{"formula": "antimony–lutetium neutral-atom pair in isolation", "case": "lowest electronic state found, relative to the separate atoms", "xc": "scalar-relativistic ωB97M-V", "remark": "not checked against measurements", "interaction energy ΔE_int at 0.4 Å [eV]": 8019.3, "interaction energy ΔE_int at 0.45 Å [eV]": 5511.1, "interaction energy ΔE_int at 0.5 Å [eV]": 3898.9, "interaction energy ΔE_int at 0.6 Å [eV]": 2108.7, "interaction energy ΔE_int at 0.7 Å [eV]": 1206.1, "interaction energy ΔE_int at 0.8 Å [eV]": 709.7}
{"formula": "the aqueous cleavage of the Ge-Si bond of Ge(SiH3)(OH)2-SiH3 (a cluster model of SiGe) by OH⁻", "case": "3 further explicit waters, etchant at 1 mol/L, associative path", "xc": "LC-ωPBE-D3(BJ)/SMD//B3LYP-D4", "remark": "this method missed its lab check", "free energy of the product complex with respect to the isolated reactants at 25 °C [kJ mol⁻¹]": -15.2}
{"formula": "surface reaction Ta(NH)F2(a) → Ta(NH)F(a) + F(a) on the N termination of ε-TaN(10-11)", "xc": "r²SCAN+rVV10//rev-vdW-DF2", "remark": "this method puts whole depositions too far uphill", "ΔrE for separately adsorbed species [eV]": -0.17}
{"formula": "reaction NbCl3(g) + e⁻ → NbCl2⁺(g) + Cl⁻(g) + e⁻", "xc": "ωB97M-V//ωB97X-D3(BJ)", "remark": "not checked against measurements", "thermodynamic energy threshold E_thr at 0 K [eV]": 8.76}
{"formula": "gas-phase silylation reaction In(CH3)3 + SiH4 → In(SiH3)(CH3)2 + CH4", "xc": "ωB97X-D3(BJ)", "ΔS_rxn at 298 K and 1 bar [J/(mol K)]": 0.5, "ΣZPE(products) − ΣZPE(reactants) [kJ mol⁻¹]": 7.0}
{"formula": "the reaction IrH(CO)4(g) + 4 O3(g) → Ir(s) + 4 CO2(g) + 1/2 H2(g) + 4 O2(g)", "xc": "optB88-vdW//rev-vdW-DF2", "remark": "this method missed its lab check, putting depositions too far uphill", "reaction energy without zero-point or thermal corrections [eV]": -15.54, "ΔG at 200 °C with each gas at 1 bar [eV]": -17.36, "ΔG at 300 °C with each gas at 1 bar [eV]": -17.76, "ΔG at 400 °C with each gas at 1 bar [eV]": -18.16}
{"formula": "F on O's site in amorphous InGaZnO4 of low density (5.24 g/cm³)", "case": "at an O site originally bonded to Ga at 1.86 Å, Ga at 1.88 Å, Zn at 2.04 Å, Fermi level at the conduction band minimum, against ½F2 and ½O2", "xc": "HSE06", "remark": "a learned potential made the glass; not checked against measurements; one site in one model", "E^f (q = +1) [eV]": -0.80, "E^f (q = -1) [eV]": 0.56}
{"formula": "gas-phase reaction PtCl2(CO)2 → PtCl2(CO) + CO", "xc": "rev-vdW-DF2//PBE0-D3(BJ)", "remark": "not checked against measurements", "molar enthalpy of reaction at 298 K [kJ mol⁻¹]": 175.4}
{"formula": "CHCHCHC(C)C(ads) on NiSi(111) with Ni/Si termination", "xc": "optB88-vdW//rev-vdW-DF2", "remark": "the same calculation in rev-vdW-DF2 missed its lab check", "E_f (vs. CH4(g), H2(g)) [eV]": 8.29}
{"formula": "amorphous WO3 with an OH density of 4.1 nm⁻², as a model of native W oxide", "case": "reaction [C2H3O2]* + MoO2Cl2 → Cl* + [C2H3O2]MoO2Cl at a full inhibitor layer of acetic acid (bound by AcOH + OH* → C2H3O2* + H2O; 3.4 per nm²), 1.46 nm² cell, gas at 10 Pa", "xc": "transition-state theory on r²SCAN+rVV10", "remark": "not checked against measurements; one patch of a glass that a learned potential made; with estimated vibrations", "log10 of the net rate per site in s⁻¹ at 250 °C, ignoring competing reactions": -12.1, "log10 of the net rate per site in s⁻¹ at 400 °C, ignoring competing reactions": -9.6, "log10 of the net rate per site in s⁻¹ at 550 °C, ignoring competing reactions": -8.0}
{"formula": "gas-phase reaction SiMe3Cl + NH3 → SiMe2Cl(NH2) + CH4", "xc": "transition-state theory on ωB97M-V//PBE0-D3(BJ)", "remark": "not checked against measurements; the barrier from the reactants' complex may be much higher", "base-10 logarithm of the per-molecule reaction rate in s⁻¹ at 200 °C and p(co-reactant) = 100 Pa": -22.6, "base-10 logarithm of the per-molecule reaction rate in s⁻¹ at 300 °C and p(co-reactant) = 100 Pa": -18.2, "base-10 logarithm of the per-molecule reaction rate in s⁻¹ at 400 °C and p(co-reactant) = 100 Pa": -15.1}
{"formula": "clean TiN (100) facet", "case": "reaction MoCl5 → MoCl4* + Cl*, 1.16 nm² cell", "xc": "r²SCAN+rVV10", "remark": "this method missed its lab check on barriers", "barrier height measured from the adsorbed state [eV]": 0.94, "transition-state level, with the zero of energy at the separated reactants [eV]": -5.63}
{"formula": "reaction CHC* → CH* + C* on the Si-terminated tetragonal WSi2(112) surface", "xc": "rev-vdW-DF2", "remark": "a much lower path may exist", "breaking C–C bond length in the transition state [Å]": 1.84, "magnitude of the TS imaginary frequency with the slab atoms held fixed [1/cm]": 335, "transition-state net Bader charge of the adsorbate [e]": -2.96, "zero-point energy correction to the forward activation energy [eV]": -0.08}
{"formula": "alpha-Si3N4", "case": "Fe dopant on a Si site, on the 6c site with 4 N neighbours at a mean 1.74 Å", "xc": "DD-RSH-CAM", "remark": "not converged with the cell's size; less sure for a partly filled d or f shell; a charge may not be stable; the carriers may be the host's own; this method missed its lab check", "transition level ε(2+/+) measured from the VBM [eV]": 0.33, "transition level ε(2+/+) measured down from the CBM [eV]": 6.92}
{"formula": "w-AlN", "case": "As dopant on an Al site, charge -1, spin 1/2, about Cs symmetry, nucleus: Al with 4 N at 1.89 to 1.90 Å, 2.81 Å from the atom with the most spin, mean of 2 alike", "xc": "DD-PBE0 on HSE06 geometries", "remark": "this charge is never the stable one", "²⁷Al CQ [MHz]": -1.68, "spin density integrated over the atom's Voronoi cell [electrons]": 0.040}
{"formula": "amorphous indium-yttrium oxide with a cation ratio of In:Y = 5:1", "xc": "DD-RSH-CAM (Thomas-Fermi range)", "remark": "a learned potential made the glass; not checked against measurements; this method's gaps are too wide, to judge by measurements on In-Ga-Zn oxides; larger cells give narrower gaps", "computed band gap including tail states [eV]": 3.82}